Simulation summary

| Formula | Case | Theory | Remark | ⁶⁷Zn quadrupolar coupling constant C_Q [MHz] | Quadrupole asymmetry parameter η |
|---|---|---|---|---|---|
| amorphous InGaZnO4 of low density (5.24 g/cm³) | Zn atom (neighbours O at 1.80, 1.89 and 2.10 Å; nearest metal Ga at 2.63 Å; 2.49 Å from the defect) at an O vacancy (charge +2; the missing O was bonded to 2 Ga and 2 Zn; nearest metals Zn at 1.8 Å, Zn at 2.5 Å, Ga at 2.5 Å, Ga at 2.6 Å and Zn at 3.5 Å) | r²SCAN | such values missed their lab check; a learned potential made the glass; includes a lasting rearrangement of the glass; the sign means little, as η is near 1 | -48.3 | 0.90 |